## AgIrS2 [R3m]
DFT-LDA results
calculated minimum direct energy gap: 0.380 eV

## Sr2ScAlO6 [Fm-3m], on the lattice of Sr2TiAlO6
r2SCAN meta-GGA results
DOS within ~0.2 eV of E_F: 0.748 states/eV per atom

## YPb2BiO6 [C2/m]
M06-SX results
calculated minimum direct energy gap: 3.350 eV

## Ti6N [P-31m]
r2SCAN meta-GGA results
a-axis length: 5.115 Å
length of lattice vector c: 4.752 Å
D_calc: 4.646 g/cm3
average nearest-neighbor distance: 2.075 Å

## Li6H5F [C2/m]
DFT-LDA results
v_t (polycrystal): 6.328 km/s
Θ_D (elastic): 1044 K

## Mg3Sc6Hf2Ti [Cmmm]
PET-MAD-S 1.6 (machine-learned potential) results
v_t (polycrystal): 2.449 km/s
Θ_D (elastic): 285.2 K

## W2NbSb [P42/mmc]
SOGGA11 results
DOS within ~0.2 eV of E_F: 0.531 states/eV per atom

## Ga2AlPAs2 [I-4m2]
GFN1-xTB (tight binding) results
single-crystal elastic constant C44: 39.10 GPa
ν_VRH: 0.288
empirical Vickers hardness estimate: 4.734 GPa
polycrystalline P-wave velocity: 4.981 km/s
v_t (polycrystal): 2.719 km/s
Θ_D (elastic): 319.0 K

## RbAlIn2I6 [R3]
DFT (PBEsol) results
a-axis length: 8.334 Å
length of lattice vector c: 21.24 Å
D_calc: 4.303 g/cm3
average nearest-neighbor distance: 2.961 Å

## NaCu4P3 [R-3m]
r2SCAN meta-GGA results
remark: without LO-TO splitting
highest phonon wavenumber at q = 0 (without LO–TO splitting): 336 cm^-1

## ScIn3Se6 [R3]
r2SCAN meta-GGA results
remark: doubtful: two programs disagree under PBEsol
electron band mass: 0.11 m0

## Mo2SnPb3 [Fmm2]
DFT (PBEsol) results
heat of formation: 0.3 eV per atom